Simulation summary

Compound  Space group  experiment  Method  Heat of formation [eV per atom]
monoclinic ZrSrGe2O7  C2  -  r²SCAN  -2.66
tetragonal Al2Ir2La  P4/nmm  -  r²SCAN  -0.97
hexagonal Ga3Nb2Ti3  P63/mcm  -  r²SCAN  -0.42
Ca2MgO2Cl2  I4/mmm  -  r2SCAN+rVV10  -2.95
cubic Rh4H3  Pm-3m  -  r2SCAN+rVV10  0.06
tetragonal IrLaP  I41md  -  PBE  -1.19
tetragonal PtAcSi  I41md  -  r²SCAN  -1.18
tetragonal Al4Fe8U  I4/mmm  -  r²SCAN  -0.13
CaMnCuP2  P3m1  -  r2SCAN+rVV10  -0.80
Heusler AlAu2Sc  -  -  r2SCAN+rVV10  -0.73
tetragonal AlIrBa  P4/nmm  -  r2SCAN+rVV10  -0.57
NaC6  R-3m  -  r2SCAN+rVV10  0.02
delta-YH2  Fm-3m  formation enthalpy = -226 kJ/mol (from hydrogen-saturated metal and H2 gas, van't Hoff plot)  r2SCAN+rVV10  -0.82
tetragonal NiPuSi3  I4mm  -  r²SCAN  -0.61
rhombohedral Sc2LiCsO4  R3m  -  r²SCAN  -2.96
BaPr4Ni5  Cmcm  -  PBEsol  -0.21